DFT results

isolated slab with 8 metal-atom layers built from bulk P42/nmc Hf$_{0.5}$Zr$_{0.5}$O$_{2}$ in the (100) orientation, cations ordered in alternating Hf and Zr planes, 3 HCl added to each face of the 37 Å² surface cell, Miller indices for a 3.6 × 3.6 × 5.2 Å cell / r²SCAN+rVV10 (remark: not checked against measurements; some molecules are loosely bound and turn easily; sensitive to the arrangement of H) / magnitude of the vacuum potential step across the slab 0.00 eV
vacuum-separated ZrO$_{2}$ (100) slab containing 6 cation planes and constructed from the cubic structure (space group Fm-3m), H$_{2}$O uptake: 1 per 26 Å² per face / HSE06 on r²SCAN+rVV10 geometries (remark: not checked against measurements; the film left that phase as it relaxed, and what it became depends on the search; sensitive to the arrangement of H) / magnitude of the vacuum potential step across the slab 0.00 eV